First-principles data

When a lithium substitutional on gallium (Li_Ga) in gallium(III) nitride (charge 0, spin 1, about Cs symmetry, nucleus: Ga with 4 N at 1.92 to 1.96 Å, 1.96 Å from the atom with the most spin, mean of 3 alike) is calculated with DD-PBE0 on HSE06 geometries, the quadrupole coupling eQVzz/h of ⁶⁹Ga is 15.0 MHz and the net spin on the atom (in its Voronoi cell) is -0.005 electrons.